Computed values

(110) HfZrAg surface in P4/mmm, slab thickness = 9.0 Å | MS-B86bl | work function 3.58 eV
Nb2Cu3Si in P6_3/mmc | AM05 | electronic DOS in a window of about ±0.4 eV centered on the Fermi energy 0.986 states/eV per atom
Zr5Te6 in P-3m1, Nb substituting for Zr (site 1 of 4), 1 in 15 | r2SCAN+SOC | electronic DOS in a window of about ±0.4 eV centered on the Fermi energy 0.597 states/eV per atom
Cs2AgAuCl2Br4 in I4/mmm | DFT-HSE06 | mean atomic volume 35.0 Å^3/atom
Cu2CdGeS3Te in Cm, (010) surface, 7.9 Å film | DFT-HSE06 | valence band maximum below the vacuum level 6.20 eV
Ta5Mo in P-3m1, W substituting for Mo, 1 in 6 | BEEF-vdW (remark: doubtful: it includes the strain energy of another functional's geometry) | energy of substitution 0.15 eV
TiNbGe in I4/mmm, W substituting for Nb, 1 in 10 | DFT-HSE06 | electronic DOS in a window of about ±0.4 eV centered on the Fermi energy 0.403 states/eV per atom
Ca5Mg in P4/mmm | DFT-PBEsol (remark: without LO-TO splitting) | highest Γ-point phonon frequency 196 1/cm
In4AlP4As in Imm2, Ru substituting for In (site 3 of 4), 1 in 20 | DFT-HSE06 (remark: doubtful) | calculated maximum bandgap in the neighbourhood of the Fermi energy 0.697 eV
stannite-type Cu2ZnSnS4, As substituting for Sn (AsSn), 1/4 substitution | DFT-r2SCAN | calculated highest occupied to lowest unoccupied eigenvalue gap 0.000 eV
(110) Ti4CrN5 surface in I4/mmm, slab thickness = 8.4 Å | DFT-r2SCAN (remark: not the ground state) | average nearest-neighbor distance 2.021 Å | film thickness (nucleus to nucleus) 6.671 Å | minimum interatomic distance 1.946 Å
(001) CrRu3 surface in Pmmn, slab thickness = 13.8 Å | DFT-r2SCAN | surface formation energy 2.71 J m-2
NbW2MoB4 in Amm2 | rMGGAC | electronic DOS in a window of about ±0.4 eV centered on the Fermi energy 0.366 states/eV per atom
(110) Mn2FePtNi2 surface in P4mm, slab thickness = 5.8 Å | DFT-HSE06 (remark: doubtful: the run may have ended in a false, metastable or unconverged electronic or spin state) | magnetic moment per atom 2.36 μB per atom
Cr4ZnGaS8 in I-4m2, neutral Zn on the S site (ZnS) (next to 3 Cr and 1 Zn), 28 atoms/cell | HSEsol | total magnetic moment per cell 26.63 μB | maximum spin magnetic moment on a single atom 3.397 μB
TiV5 in Cmmm | DFT-r2SCAN | mean atomic volume 13.9 Å^3/atom
(11-20) Ca2SnTe3 surface in P-3m1, slab thickness = 8.9 Å | DFT-r2SCAN | surface formation energy 0.48 J m-2
CuAlSnSe4 in I-4, Bi substituting for Sn (BiSn), 1/5 substitution | GAM | total magnetic moment per cell 0.928 μB | maximum spin magnetic moment on a single atom 0.090 μB
CaSn2S5 in Pmmn | DFT (LDA) | calculated band gap Eg 1.06 eV
GaAl2As3 in P63mc | DFT-HSE06 | mean atomic volume 22.9 Å^3/atom
K5LiSb2 in R-3m | HISS | calculated band gap Eg 1.34 eV
Al4P2AsSb in Amm2 | HSEsol | calculated maximum bandgap in the neighbourhood of the Fermi energy 1.008 eV | calculated highest occupied to lowest unoccupied eigenvalue gap 1.008 eV
Fr2MgH4 in I4/mmm, neutral H self-interstitial (H(i)), 35 atoms/cell | DFT-HSE06 (remark: doubtful: differences from other cells or methods may come from unequal k-meshes, smearings or other settings) | maximum spin magnetic moment on a single atom 0.784 μB
Sc3Zr in P-6m2, (11-20) surface, 4.9 Å film | DFT-HSE06 | electronic DOS in a window of about ±0.2 eV centered on the Fermi energy 0.736 states/eV per atom
Fe2CoPt in I-4m2 | DFT-r2SCAN | a-axis lattice constant 3.635 Å | unit-cell edge length c 7.718 Å
(100) Ca2Pd3Sb2 surface in C2/m, slab thickness = 5.0 Å | MS-PBEl (remark: doubtful: it includes the strain energy of another functional's geometry) | surface formation energy 0.72 J m-2
(010) Au6Sn3Bi surface in Cmc2_1, slab thickness = 10.8 Å | DFT-r2SCAN | calculated band gap Eg 0.00 eV
BeO in P63/m, (0001) surface, 6.9 Å film | DFT-HSE06 | conduction band minimum below the vacuum level 1.15 eV [lab value: BeO (P63mc): electron affinity 1.5 eV]
Al3N2As in P3m1, neutral missing As atom (VAs) (site 2 of 2), 48 atoms/cell | DFT-r2SCAN | average nearest-neighbor outward relaxation at the defect site -0.325 Å | maximum host-atom displacement Δr_max 0.376 Å
Ca2AgIn5 in I4/mmm, neutral missing Ca atom (VCa), pure-element reservoirs, 32-atom supercell | DFT-PBEsol | defect formation enthalpy ΔHf 1.93 eV
Sr4CaB3N6 in Im-3m | AM05 | electronic DOS in a window of about ±0.4 eV centered on the Fermi energy 0.402 states/eV per atom
(001) TaIr surface in I4_1/amd, slab thickness = 10.4 Å | DFT-PBEsol | electronic DOS in a window of about ±0.2 eV centered on the Fermi energy 0.904 states/eV per atom